Simulation summary

Se-substitutional Ga in freestanding ML 2H-WSe₂ by dielectric-dependent range-separated hybrid r²SCAN => favoured charge state q for E_F in the middle of the gap 0.00 e, highest stable charge state 1 e, lowest accessible stable charge state q -1 e
isolated O adatom on an unsupported GaTe monolayer by dielectric-dependent range-separated hybrid r²SCAN => favoured charge state q for E_F in the middle of the gap 0.00 e, sole thermodynamically stable charge 0.00 e
H-adatom-decorated Ti_Mo in isolated 1L 2H-MoS₂ by dielectric-dependent range-separated hybrid r²SCAN => favoured charge state q for E_F in the middle of the gap -1 e, highest stable charge state 1 e, lowest accessible stable charge state q -1 e
W adatom at the S surface of suspended single-layer Janus 2H-WSSe by r²SCAN+rVV10 => favoured charge state q for E_F in the middle of the gap 0.00 e
free-standing 2H-WS₂ monolayer containing Cl_S next to V_S in the opposite S sublayer by dielectric-dependent range-separated hybrid r²SCAN => favoured charge state q for E_F in the middle of the gap 0.00 e, highest stable charge state 1 e, lowest accessible stable charge state q -1 e
Se-site F in free-standing 1T-HfSe₂ single layer by r²SCAN+rVV10 => favoured charge state q for E_F in the middle of the gap 1 e
an adatom of Pt on free-standing monolayer 1T-PtSe2 by DFT-HSE06 => favoured charge state q for E_F in the middle of the gap 0.00 e, highest stable charge state 1 e, lowest accessible stable charge state q -1 e
OH on an outer site of N in free-standing monolayer MoSi2N4 by dielectric-dependent range-separated hybrid r²SCAN => favoured charge state q for E_F in the middle of the gap 0.00 e, highest stable charge state 1 e, lowest accessible stable charge state q 0.00 e
vanadium substituting for Mo next to a vacancy of Se in an isolated, free-standing 2H-MoSe₂ monolayer by dielectric-dependent range-separated hybrid r²SCAN => favoured charge state q for E_F in the middle of the gap -1 e, highest stable charge state 1 e, lowest accessible stable charge state q -1 e
W on an outer site of N in free-standing monolayer WSi2N4 by dielectric-dependent range-separated hybrid r²SCAN => favoured charge state q for E_F in the middle of the gap 0.00 e, highest stable charge state 0.00 e, lowest accessible stable charge state q -1 e
Sn on P's site in free-standing monolayer phosphorene by rev-vdW-DF2 => favoured charge state q for E_F in the middle of the gap 0.00 e
freestanding InSe monolayer with one Se atom replaced by OH by rev-vdW-DF2 => favoured charge state q for E_F in the middle of the gap 1 e
SH on N's site in free-standing monolayer h-BN by rev-vdW-DF2 => favoured charge state q for E_F in the middle of the gap 0.00 e
interstitial Ni inside the layer of free-standing monolayer GaSe by dielectric-dependent range-separated hybrid r²SCAN => favoured charge state q for E_F in the middle of the gap 0.00 e, highest stable charge state 1 e, lowest accessible stable charge state q -1 e
Cu adatom on free-standing monolayer 2H-MoTe₂ by dielectric-dependent range-separated hybrid r²SCAN => favoured charge state q for E_F in the middle of the gap 1 e, highest stable charge state 1 e, lowest accessible stable charge state q -1 e
Hf-site Fe in free-standing 1T-HfS₂ single layer by rev-vdW-DF2 => favoured charge state q for E_F in the middle of the gap 0.00 e
Ti on S's site in free-standing monolayer 1T-SnS2 by DFT-HSE06 (remark: a further charge may be stable) => favoured charge state q for E_F in the middle of the gap 1 e, highest stable charge state 2 e, lowest accessible stable charge state q -1 e
W vacancy in freestanding monolayer 2H-WTe₂ by r²SCAN+rVV10 => favoured charge state q for E_F in the middle of the gap 0.00 e
isolated Ni adatom on an unsupported GaS monolayer by dielectric-dependent range-separated hybrid r²SCAN => favoured charge state q for E_F in the middle of the gap 0.00 e, highest stable charge state 1 e, lowest accessible stable charge state q -2 e